Calculated properties

[GW (G0W0@PBE)] ScCu2AlO4 (P-3m1, #164): computed direct gap Eg,dir = 3.340 eV